First-principles data

| crystal | symmetry | case | functional | remark | surface energy σ [J m-2] | measured |
|---|---|---|---|---|---|---|
| InAl2N3 | Cmc21 | (110) surface, 14.7 Å film | PW91 | doubtful: it includes the strain energy of another functional's geometry | 1.9 | - |
| (11$\bar{2}$0)-oriented ordered Mg$_{0.5}$Hg$_{0.5}$Se surface | R3m, no. 160 | 4.3 Å film | r²SCAN | - | 0.3 | - |
| (0 0 1)-oriented β-Co surface | - | 19.0 Å film | CHGNet 0.3.0 (machine-learned potential) | - | 1.6 | Co (Fm-3m): mean surface energy 1.95 J/m² (solid at melting point) |
| (11$\bar{2}$0)-oriented Zr$_2$CN surface | R$\bar{3}$m, no. 166 | 8.2 Å film | PBEsol | - | 3.2 | - |
| (0 1 0)-oriented CdPbO$_2$ surface | P2$_1$/m, no. 11 | 4.0 Å film | PBEsol | - | 0.5 | - |
| (10$\bar{1}$1)-oriented BaCd$_2$P$_2$ surface | P$\bar{3}$m1, no. 164 | 10.3 Å film | LAK | doubtful: it includes the strain energy of another functional's geometry | 0.4 | - |
| (0 1 0)-oriented CoNiGeSi surface | Pmn2$_1$, no. 31 | 5.3 Å film | PBEsol | doubtful: it includes the strain energy of another functional's geometry | 2.3 | - |
| (0 1 0)-oriented MgGeP$_2$ surface | Pna2$_1$, no. 33 | 12.2 Å film | PBE+D3(BJ) | doubtful: it includes the strain energy of another functional's geometry | 0.9 | - |
| Hf | P6/mmm | (0001) surface, 7.1 Å film | LDA | - | 2.0 | - |
| (11$\bar{2}$0)-oriented ordered Cd$_{0.5}$Hg$_{0.5}$Se$_{0.5}$Te$_{0.5}$ surface | P3m1, no. 156 | 4.5 Å film | PBEsol+D3(BJ) | doubtful: it includes the strain energy of another functional's geometry | 0.4 | - |
| (11$\bar{2}$0)-oriented ordered Ta$_{0.5}$Nb$_{0.5}$N surface | P$\bar{6}$m2, no. 187 | 4.5 Å film | PBE | - | 2.4 | - |
| (0 0 1)-oriented NaH surface | Fm$\bar{3}$m, no. 225 | 16.8 Å film | PBE | - | 0.2 | - |
| CuPt-ordered Ga2AsSb | R3m | (11-20) surface, 4.2 Å film | LDA | doubtful: it includes the strain energy of another functional's geometry | 0.6 | - |
| hcp Cu | P63/mmc | (0001) surface, 4.2 Å film | PBEsol | - | 1.6 | Cu (Fm-3m): mean surface energy 1.7 J/m² (approximate, solid-vapour) |
| (0 1 0)-oriented ordered Sc$_{0.5}$In$_{0.5}$N surface | Pmmn, no. 59 | 9.0 Å film | LDA | - | 1.2 | - |
| (11$\bar{2}$0)-oriented KO$_3$Br surface | R3m, no. 160 | 11.8 Å film | r²SCAN | - | 0.2 | - |
| (0 0 1)-oriented pyrite FeSe$_2$ surface | - | 11.4 Å film | r²SCAN | doubtful: it includes the strain energy of another functional's geometry | 1.0 | - |
| (1 0 1)-oriented SrNi$_2$As$_2$ surface | I4/mmm, no. 139 | 7.7 Å film | rVV10 | doubtful: it includes the strain energy of another functional's geometry | 0.8 | - |
| (1 0 0)-oriented IrPtGeSi surface | Pmn2$_1$, no. 31 | 3.6 Å film | MACE-MPA-0 (machine-learned potential) | - | 1.0 | - |
| (11$\bar{2}$0)-oriented IrCoSi$_4$ surface | R$\bar{3}$m, no. 166 | 7.8 Å film | PBE | - | 1.5 | - |
| K2AgTaS4 | Fddd | (010) surface, 10.1 Å film | PET-OMat-S (machine-learned potential) | - | 0.2 | - |
| (0 1 0)-oriented CdHg$_2$Te$_3$ surface | Imm2, no. 44 | 20.8 Å film | r²SCAN | doubtful: it includes the strain energy of another functional's geometry | 0.1 | - |
| (0 0 1)-oriented C54 TiSi$_2$ surface | Fddd, no. 70 | 4.3 Å film | PBE | doubtful: it includes the strain energy of another functional's geometry | 1.8 | - |
| (1 1 0)-oriented rock-salt ScBi surface | - | 6.3 Å film | revPBE | doubtful: it includes the strain energy of another functional's geometry | 0.9 | - |
| (11$\bar{2}$0)-oriented In$_2$GaPAs$_2$ surface | P3m1, no. 156 | 8.4 Å film | PET-OMat-S (machine-learned potential) | - | 0.4 | - |
| (11$\bar{2}$0)-oriented TiNbAlC surface | P6$_3$mc, no. 186 | 4.6 Å film | PET-MAD-S 1.6 (machine-learned potential) | - | 2.7 | - |
| BaSrO4 | Pmn21 | (100) surface, 10.1 Å film | PBE+D3(BJ) | doubtful: it includes the strain energy of another functional's geometry | 0.5 | - |
| (1 1 1)-oriented ordered Mg$_{0.75}$Cd$_{0.25}$ surface | Pm$\bar{3}$m, no. 221 | 10.0 Å film | PBE | doubtful: it includes the strain energy of another functional's geometry | 0.5 | - |
| (0 1 0)-oriented Pb$_3$Sn$_2$S$_5$ surface | C2/m, no. 12 | 8.4 Å film | PBE | - | 0.2 | - |
| (1 1 0)-oriented ordered Mg$_{0.5}$Zn$_{0.5}$O surface | P4/mmm, no. 123 | 8.5 Å film | PBE | doubtful: it includes the strain energy of another functional's geometry | 0.6 | - |
| (11$\bar{2}$0)-oriented ferroelectric LiNbO$_3$ surface | - | 5.1 Å film | PBE | doubtful: it includes the strain energy of another functional's geometry | 0.7 | - |
| (0 1 0)-oriented HfVSi$_4$ surface | Amm2, no. 38 | 5.4 Å film | PBE | - | 1.8 | - |